{"compound": "diffusion of the As interstitial or interstitialcy along the Σ5 (001) twist grain boundary in diamond-cubic Si", "system": "net charge 0 e", "method": "r2SCAN", "remark": "not checked against measurements", "defect segregation energy E_seg, referenced to the same defect in bulk silicon (negative if bound) [eV]": -2.07}